DFT results

Q: What does r2SCAN give for Al$_{3}$GaCuLi$_{3}$Ge$_{8}$N$_{16}$ (P1)?
A: The magnetization M is 0.00 μB per atom.

Task: estimate the r2SCAN+rVV10 result for the (010) face of silver cobalt telluride AgCoTe$_{4}$ (P2$_{1}$/c).
Answer: work function 4.93 eV

Q: What does r2SCANh give for Sr$_{2}$MnGe$_{3}$P$_{6}$O$_{24}$ (P-1)?
A: The ρ is 3.92 g cm⁻³ and the energy above the convex hull of competing phases is 27 meV atom⁻¹.

Q: What does the study of doping limits (r2SCAN, against HSE06's band edges) give for Al$_{3}$PSe$_{3}$ (Cmc2$_{1}$)?
A: The lowest Fermi level attainable by p-type doping, referenced to the VBM is 0.44 eV, the E$_{C}$ − E$_{F}$ at the n-type doping limit is 0.12 eV and the min(n-type doping limit below CBM, p-type doping limit above VBM) is 0.12 eV.

Q: What does r2SCAN+rVV10 give for the calcium magnesium ruthenium oxide Ca$_{4}$Mg$_{2}$RuO$_{4}$ (I4/mmm)?
A: The formation energy per atom is -2.33 eV per atom.

Q: What does r2SCAN give for NbZnGaAl intermetallic (I-4m2)?
A: The K$_{0}$ is 133 GPa.

Q: What does r2SCAN+rVV10 give for Na$_{3}$GeTeSe$_{2}$ (P2$_{1}$/c)?
A: The ρ is 3.76 g cm⁻³, the energy above the convex hull of competing phases is 19 meV atom⁻¹ and the cohesive energy of the solid is 3.12 eV per atom.

Task: estimate the r2SCAN result for Nb$_{4}$Na$_{2}$O$_{5}$Cl$_{2}$ (I4/mmm).
Answer: formation energy per atom -2.29 eV per atom

Task: estimate the r2SCAN+rVV10 result for Nb$_{5}$SbSe$_{3}$ (Cm).
Answer: modulus of rigidity 64 GPa and elastic modulus 163 GPa

Q: What does G0W0 with spin-orbit coupling give for AlLaSrGeO$_{6}$ (F-43m)?
A: The theoretical E$_{gap}$ is 6.02 eV.

Q: What does r2SCAN give for HfFeSi (P-62m)?
A: The formation energy per atom is -0.68 eV per atom.

Task: estimate the r2SCAN+rVV10 result for MgGe30TcTe32 (Cm).
Answer: magnetization M 0.00 μB per atom

Task: estimate the r2SCAN result for the zirconium silver selenide Zr$_{4}$AgSe$_{2}$ (I4/mmm) (remark: the magnetic order is undecided).
Answer: magnetization M 0.05 μB per atom

Q: What does PBEsol give for Rh$_{4}$Pd$_{3}$ intermetallic (R-3m)?
A: The K$_{0}$ is 252 GPa.

Q: What does r2SCAN give for NaGa3O5 (C2/m)?
A: The volume per atom is 10.5 Å³/atom.

Task: estimate the r2SCAN result for the cobalt aluminum silicide Co$_{5}$Al$_{4}$Si (P4/mmm).
Answer: volume per atom 11.1 Å³/atom

Q: What does r2SCAN+rVV10 give for a neutral Se monovacancy (VSe) in AgBa$_{2}$AsSe (P6$_{3}$/mmc)?
A: The vacancy-induced change in total magnetic moment is 0.77 μB.

Q: What does r2SCAN give for the titanium niobium nitride Ti$_{5}$NbN$_{4}$ (Pmmm)?
A: The formation energy per atom is -1.58 eV per atom.

Q: What does r2SCAN+U give for the magnesium manganese oxide Mg$_{3}$MnO$_{4}$ (Pm-3m)?
A: The ρ is 4.05 g cm⁻³ and the energy above the convex hull of competing phases is 31 meV atom⁻¹.

Task: estimate the r2SCAN result for Mn5Fe2 (C2/c).
Answer: K$_{0}$ 92 GPa

Q: What does r2SCAN+rVV10 give for Bi8W7Se12S14 (P3) (remark: without spin-orbit coupling)?
A: The theoretical E$_{gap}$ is 0.48 eV.

Task: estimate the r2SCAN+rVV10 result for GaZnLiSi$_{3}$S$_{3}$ (C2/m).
Answer: formation energy per atom -0.71 eV per atom

In the lab, CsSeH (Pm-3m) shows a formation enthalpy of -36.7 kcal/mol (298 K).
Task: estimate the HSE06 result for CsSeH (Cmc21).
Answer: formation energy per atom -0.79 eV per atom

Q: What does r2SCAN give for La2Th3Ge5 (R-3m)?
A: The volume per atom is 29.1 Å³/atom.